First-principles data

Sc2Ge2Te5 [P-3m1], (11-20)-plane biaxial strain: +1% | r2SCAN+rVV10 | strain component in the direction normal to (11-20): -0.424 %
GdYTe2 [P-6m2], (11-20)-plane biaxial strain: +2.4% | DFT-PBEsol | strain component in the direction normal to (11-20): -1.817 %
Hg2Zn6S7Se [P3m1], (11-20)-plane biaxial strain: -2% | DFT-PBE | strain component in the direction normal to (11-20): 1.931 %
MgCd2S2Se [P3m1], (11-20)-plane biaxial strain: -1.6% | DFT-PBEsol | strain component in the direction normal to (11-20): 1.661 %
Ge5SiN8 [R-3m], +0.75% biaxial strain in the (11-20) plane | DFT-PBE | strain component in the direction normal to (11-20): -0.286 %
InScZnO4 [R3m], (11-20)-plane biaxial strain: +1.6% | DFT-PBEsol | strain component in the direction normal to (11-20): -1.540 %
hcp Au [P63/mmc], +1.6% biaxial strain in the (11-20) plane | DFT-PBE | strain component in the direction normal to (11-20): -2.628 %
CuInAl4S8 [R3m], (11-20)-plane biaxial strain: -0.5% | DFT-PBE | strain component in the direction normal to (11-20): 0.363 %
GaN, (11-20)-plane biaxial strain: +3% | DFT-PBE | strain component in the direction normal to (11-20): -1.555 %
CoCuSn2 [P-3m1], (11-20)-plane biaxial strain: -1% | DFT-r2SCAN | strain component in the direction normal to (11-20): 1.103 %
CaFCl [P6_3/mmc], (11-20)-plane biaxial strain: +1% | DFT-PBE | strain component in the direction normal to (11-20): -1.017 %
CdSnO3 [R32], (11-20)-plane biaxial strain: +0.8% | DFT-PBEsol | strain component in the direction normal to (11-20): -0.834 %
TiPt3SSe7 [P3m1], (11-20)-plane biaxial strain: -2.4% | PBE+D3(BJ) | strain component in the direction normal to (11-20): 1.331 %
Ti3Mo3Co7 [R3m], (11-20)-plane biaxial strain: -0.75% | DFT-r2SCAN | strain component in the direction normal to (11-20): 0.547 %
ZrMoN2 [P-3m1], +3% biaxial strain in the (11-20) plane | DFT-PBEsol | strain component in the direction normal to (11-20): -2.032 %
Cu2CdSn [P-6m2], (11-20)-plane biaxial strain: -1.2% | DFT-PBE | strain component in the direction normal to (11-20): 1.823 %